Computed values

Formula  Space group  Method  Remark  Result
Ba2BiNbO6  C2/m  DFT (LDA)  doubtful  directionally averaged hole effective mass (harmonic mean) 0.399 m₀
SnGe3Se3Te  Pm  rVV10  -  directionally averaged hole effective mass (harmonic mean) 0.398 m₀; Hill-averaged shear modulus G_H 14.84 GPa; E_VRH 37.47 GPa; isotropic Poisson ratio (VRH) 0.262
InAl2NP2  Imm2  r2SCAN+rVV10  doubtful  directionally averaged hole effective mass (harmonic mean) 0.327 m₀
AlB2PAs2  Imm2  DFT-PBEsol  -  directionally averaged hole effective mass (harmonic mean) 0.258 m₀; Hill-averaged shear modulus G_H 82.62 GPa; E_VRH 200.5 GPa; isotropic Poisson ratio (VRH) 0.213; Vickers hardness H_V from an empirical formula 12.48 GPa
CsLaTeSe  R3m  DFT-PBEsol  doubtful  directionally averaged hole effective mass (harmonic mean) 0.686 m₀
Hg2MnZnS2Se2  P1  DFT (r2SCAN)  -  directionally averaged hole effective mass (harmonic mean) 0.343 m₀; largest local magnetic moment (spin contribution) 4.356 Bohr magnetons
CdHg2Zn2S5  R3m  r2SCAN+D3(BJ)  -  directionally averaged hole effective mass (harmonic mean) 0.287 m₀
I4Br3F  Imm2  HSE06+D3(BJ)  doubtful  directionally averaged hole effective mass (harmonic mean) 2.352 m₀
Sr2MgBi2  Cmc21  DFT (r2SCAN)  -  directionally averaged hole effective mass (harmonic mean) 0.221 m₀
Li2IBr  I-42d  vdW-DF-cx  -  directionally averaged hole effective mass (harmonic mean) 1.504 m₀; Hill-averaged shear modulus G_H 4.64 GPa; E_VRH 12.75 GPa; stiffness matrix element C11 20.24 GPa; stiffness matrix element C12 15.17 GPa; stiffness matrix element C13 15.29 GPa
HfSi2C3  P3m1  WC  -  directionally averaged hole effective mass (harmonic mean) 0.466 m₀
CaBr2Cl2  P-1  optB88-vdW  -  directionally averaged hole effective mass (harmonic mean) 1.462 m₀; mixing energy relative to CaCl4 and CaBr4 in the P-1 structure -0.172 meV atom⁻¹